Computed values

SbVTe4, sheet, -1.5% uniaxial strain in its plane, at right angles to a shortest lattice vector by DFT (PBEsol) → density of states within about 0.2 eV of the Fermi level 0.567 states/eV per atom, spin polarisation near the Fermi level 40.73 %, largest spin moment on one atom 1.220 μB
ScSbSeTe2 in C2/m by PBE+D3(BJ) → volume 28.4 Å³/atom
Ca2 O6 Sn1 Ti1 in #123, 9 GPa by r2SCAN meta-GGA (remark: doubtful) → electron effective mass 0.66 m_e
Ag2 Cu7 Ni1 Pt2 in #47, 4 GPa by DFT (PBEsol) (remark: doubtful: the average over energy may be far from the value at the Fermi level itself, and can even change the other way) → density of states within about 0.4 eV of the Fermi level 0.462 states/eV per atom